Simulation summary

Crystal  Symmetry  Method  Remark  net magnetization [μ_B/atom]
Ni3Te  Cmcm  DFT (r2SCAN)  -  0.0
Na4Cr5O10  C2/m, No. 12  r2SCAN+U  the magnetic order is undecided  0.0
Cu6SeS2  Fd-3m, No. 227  DFT (r2SCAN)  -  0.0
NbIr  P4/mmm, No. 123  DFT (r2SCAN)  -  0.0
W18CS35  P3m1, No. 156  vdW-DF3-opt2  -  0.0
Ag2GeSeS2  Cmc2_1, No. 36  r2SCAN+rVV10  -  0.0
BaBe2As2  I4/mcm  r2SCAN+rVV10  -  0.0
Cu2AuPS4  I-4  HSE06+D3  -  0.0